## Hf2Ti2AlN3 (P-3m1), at 4 GPa
DFT-PBEsol results
N(E) within ~0.4 eV of E_F: 0.281 states/eV per atom